Al4Te3SeAt4 (space group P1) by DFT (LDA) => calculated band gap 1.02 eV
Mn-Fe-Al compound Mn$_3$FeAl$_4$ (space group P4/mmm, no. 123) by DFT-HSE06 (remark: doubtful: it relaxed to a cell whose proportions differ from the given one's by over 8%) => calculated band gap 0.00 eV
Hf-Pd compound HfPd (space group P4/nmm, no. 129) by MS-B86bl => calculated band gap 0.00 eV
Sr3Ag2Sn2P4 (space group P-3m1) by DFT-PBEsol => calculated band gap 0.00 eV
K2Ca2I5Br (space group Amm2) by DSH => calculated band gap 6.16 eV
chromium iridium telluride (CrIrTe) (space group Cmcm, no. 63) by r2SCAN+rVV10 => calculated band gap 0.00 eV
BaAgBiS3 (space group P21/m) by DFT-r2SCAN => calculated band gap 1.40 eV
Sr2AlNbO6 (space group I4/m) by DFT-HSE06 (remark: doubtful) => calculated band gap 4.61 eV